Simulation summary

Within PET-OMat-S+D3(BJ) (machine-learned potential), ordered In0.4Ga0.4Al0.2Sb (space group C2, monoclinic) is found to have a modulus of rigidity (Hill average) of 22.88 GPa, a modulus of elasticity (Hill average) of 58.91 GPa, a highest phonon frequency at q = 0 for the cell used in the calculation of 313.9 1/cm, a ΔE relative to the I-4m2 configuration of -1.598 meV/atom, a Poisson's ratio (Hill) of 0.287 and a Vickers hardness HV from an empirical formula of 3.455 GPa.

ordered KI1.5Br0.5 (space group C2/m, monoclinic) was studied in DFT (r2SCAN) (remark: doubtful), where its directionally averaged hole effective mass (harmonic mean) equals 2.062 mₑ.

Within DFT (PBEsol), Mo2AlN (space group P63/mmc) (+2% biaxial strain in the (11-20) plane) is found to have a cell volume per atom of 12.8 Å^3/atom.

Within rev-vdW-DF2, NbS3-I (space group P-1) (+1.6% biaxial strain in the (001) plane, other dimensions held) is found to have an E_strained − E_unstrained of 4.576 meV/atom and a mean biaxial stress (tension positive) of 2.612 GPa.

ordered GaSc0.5Al1.5N2P (space group Cm, monoclinic) was studied in hybrid DFT (HSE06), where its minimum distance from Sc to its nearest neighbors equals 2.065 Å and its longest Sc bond length in the first coordination shell equals 2.137 Å.

Within HISS, Mo4AuGeC2 (space group P-6m2, hexagonal) is found to have a density of states N(E) averaged over approximately EF ± 0.2 eV of 0.380 states/eV per atom.

Heusler TiRu2Al (space group Fm-3m) was studied in DFT (PBEsol), where its cell volume per atom equals 13.7 Å^3/atom.

EuCa6 (space group R-3, rhombohedral) (under biaxial strain of +1.2% in the (0001) plane) was studied in DFT (PBEsol), where its lattice strain perpendicular to the (0001) planes equals -0.229 %.

Within HSE06+D3, C4H8N2O3 (space group P21, monoclinic) (under 2 GPa) is found to have an effective mass of electrons of 2.72 mₑ.

CsHgAlCl6 (space group P312, trigonal) was studied in hybrid DFT (HSE06), where its calculated VBM–CBM gap equals 4.16 eV.

Hf2SnO (space group Cc, monoclinic) was studied in hybrid DFT (HSE06), where its B0 equals 136 GPa.

Within mBJ, HfO2 (space group Pca21) (-2.25% uniaxial strain along [001], other dimensions held) (remark: doubtful) is found to have an effective mass of electrons of 2.09 mₑ.

FrAg2CuS2 (space group C2/m) was studied in PET-MAD-S 1.6 (machine-learned potential) (remark: doubtful: it relaxed to a cell whose proportions differ from the given one's by over 8%; without LO-TO splitting), where its highest optical phonon frequency at Γ equals 379 1/cm.

Hf2SnSSe5 (space group P3m1, trigonal) (under biaxial strain of -2% in the (0001) plane) was studied in HSE06+D3, where its lattice strain perpendicular to the (0001) planes equals 0.911 %.

Na2Te5 (space group C2/m, monoclinic) was studied in DFT-LDA, where its calculated VBM–CBM gap equals 0.00 eV.

Within DFT-LDA, FeAu5Ag2 (space group I4/mmm, tetragonal) is found to have a magnetization M of 0.40 Bohr magnetons per atom.

Within hybrid DFT (HSE06), YZrNO2 (space group I212121, orthorhombic) is found to have a cell volume per atom of 13.2 Å^3/atom.

InGa2Al3Sb6 (space group R3, rhombohedral) was studied in DFT (PBEsol), where its heat of formation equals -0.09 eV atom⁻¹.

Ag2In2GaSn3 (space group C222) (+2% biaxial strain in the (100) plane) was studied in HSEsol (remark: doubtful: it relaxed to a cell whose proportions differ from the given one's by over 8%), where its cell volume per atom equals 23.0 Å^3/atom.

Within DFT (PBEsol), LuScO3 (space group R3m) (on the lattice of GaScO3) is found to have an effective mass of electrons of 0.78 mₑ.

Au2CdGeTe4 (space group I-42m, tetragonal) was studied in PET-OMat-S (machine-learned potential), where its heat of formation equals -0.15 eV atom⁻¹.

Within DFT (r2SCAN), ordered In0.75Al0.25As (space group Pm, monoclinic) (P1 ordering, 42% unlike pairs) is found to have a ΔE relative to the Cm configuration of -3.221 meV/atom.

C7H8O2S (space group P-1, triclinic) was studied in r2SCAN+D3(BJ) (remark: doubtful), where its directionally averaged hole effective mass (harmonic mean) equals 3.768 mₑ.

Li2ThBi2 (space group P-3m1) (at 1 GPa) was studied in r2SCAN+rVV10, where its calculated VBM–CBM gap equals 0.66 eV.

Within PET-MAD-S 1.6 (machine-learned potential), ordered Sr0.5Ca1.5IrAgN (space group Cmmm, orthorhombic) is found to have a cell volume per atom of 20.5 Å^3/atom.

Within evGW0@r2SCAN, C6H9NO4S (space group P21/c, monoclinic) (under 2 GPa) is found to have a calculated Eg^dir of 6.377 eV.

Ge2Si3 (space group Imma) (+2% biaxial strain in the (010) plane) was studied in LAK, where its calculated Eg^dir equals 0.914 eV.

Mo3Pt5 (space group Cmmm, orthorhombic) was studied in DFT (PBEsol), where its lowest optical phonon frequency at Γ (imaginary shown as negative) equals 93.20 1/cm.

Within DFT (r2SCAN), In5N2P2Sb (space group R3m) (at 1 GPa) is found to have a lattice parameter a of 3.949 Å, a unit-cell edge length c of 50.34 Å, a density ρ of 5.759 g cm⁻³, a mean NN distance of 2.349 Å, a minimum distance from In to its nearest neighbors of 2.135 Å and a longest In bond length in the first coordination shell of 2.539 Å.

Within r2SCAN+D3(BJ), Na2BiSbO4 (space group C2, monoclinic) is found to have an effective mass of electrons of 0.40 mₑ.

Within r2SCAN+D3(BJ), C2H12In2N2 (space group P21/c) is found to have an effective mass of electrons of 0.88 mₑ.

Mg3Pd4Ga2 (space group P-3m1, trigonal) (under biaxial strain of +2.4% in the (0001) plane) was studied in r2SCAN+SOC, where its cell volume per atom equals 15.9 Å^3/atom.